Simulation summary

Sm2Ir2Ge (space group Immm), (103) surface by r2SCAN → work function 3.30 eV
(111) Sc₂CuAu surface (space group P4/mmm, tetragonal) by r2SCAN+rVV10 → work function 3.76 eV
B19 MoIr (space group Pmma), (101) surface by r2SCAN → work function 4.42 eV
(010) CaPd₄P₃ surface (space group Pnma, orthorhombic) by r2SCAN → work function 4.47 eV
(130) Mn₃SiC surface (space group Cmcm, orthorhombic) by r2SCAN → work function 4.50 eV
(112) Hf₂Ge surface (space group I4/mcm, tetragonal) by PBEsol → work function 3.73 eV
(110) SrRh₄As₂ surface (space group P4₂/mnm, tetragonal) by r2SCAN → work function 2.61 eV
La5CuPb3 (space group P63/mcm), (11-22) surface by r2SCAN → work function 3.19 eV
(010) Bi₂₃AuTe₂₄Se₂₄ surface (space group Cm, monoclinic) by r2SCAN+rVV10 → work function 4.60 eV
Tm5Te8 (space group C2/m), (20-1) surface by r2SCAN+rVV10 → work function 4.56 eV
(111) Zr₃As surface (space group P4₂/n, tetragonal) by r2SCAN → work function 3.66 eV
(10-12) Ti₁₀Ga₃Sb₃ surface (space group P-62m, hexagonal) by r2SCAN → work function 4.19 eV